r²SCAN+rVV10 run on TiO2(110) (P42/mnm) covered by Na(110) (remark: this method failed a lab check: work of separation) finished: interfacial work of separation = 1.35 J/m2